Simulation summary

Y$_2$TeS$_2$ (Immm) by r2SCAN -> magnetic moment 0.0 μB per atom
SrDyAuTe3 (Pnma) by r2SCAN+rVV10 (remark: 4f moments left out) -> magnetic moment 0.0 μB per atom
AlB3O6 (P63/m) by r2SCAN -> magnetic moment 0.0 μB per atom
Hf$_3$O$_2$S$_4$ (Pnnm) by r2SCAN+rVV10 -> magnetic moment 0.0 μB per atom
Ac3Os (C2/m) by r2SCAN -> magnetic moment 0.0 μB per atom
BeCoAlO$_4$ (P4$_1$22) by r2SCAN+U -> magnetic moment 0.0 μB per atom
WRhPd (Imm2) by r2SCAN -> magnetic moment 0.0 μB per atom
Ta$_2$ReMn (Fm-3m) by r2SCAN -> magnetic moment 0.0 μB per atom
NiCd$_2$ (Cmcm) by r2SCAN -> magnetic moment 0.0 μB per atom
TlVTeO$_6$ (Ima2) by r2SCAN+U -> magnetic moment 0.0 μB per atom
ThZr$_2$GeO$_8$ (Cm) by r2SCAN -> magnetic moment 0.0 μB per atom
Be$_2$Ge$_5$N$_8$ (P2$_1$/m) by r2SCAN -> magnetic moment 0.0 μB per atom